Computed values

r2SCAN gives Cl on C's site next to P on Si's site in 4H-SiC [P63mc] (in its lowest form at each charge) (remark: not checked against measurements) a minimum principal component of the elastic dipole tensor, charge state +2, Fermi level at the valence band maximum (positive for expansion) of 7.3 eV, an intermediate principal component of the defect elastic dipole in charge state +2, Fermi energy at the valence-band maximum, positive for a defect that expands the host of 15.7 eV and a highest elastic dipole principal value for the defect with charge +2, Fermi level at the top of the valence band (expansion positive) of 23.3 eV.